DFT results

We ran LAK on the (10-10) surface plane of wurtzite AlP (space group P6_3mc) (thickness t = 6.7 Å) and found that its E_vac − E_VBM is 6.14 eV.
When Cu substituting for Ni in Ni (space group Fm-3m) (1 in 27) is calculated with r2SCAN meta-GGA, the DOS near EF (about ±0.4 eV) is 1.145 states/eV per atom, the spin polarization near EF is -73.82 % and the largest local magnetic moment (spin contribution) is 0.758 μ_B.
We ran GGA-PBE on a (110) thin film of ordered Hg0.5Mg0.5S (approx. thickness: 11 Å, orientation: {100} (parent cubic basis), substitution: Pb for outermost Hg) and found that its DOS near EF (about ±0.2 eV) is 0.084 states/eV per atom.
When monoclinic HfSi2N4 (space group Cc) is calculated with GGA-PBE (remark: doubtful: it includes the strain energy of another functional's geometry), the formation energy from the elements is -1.26 eV atom⁻¹.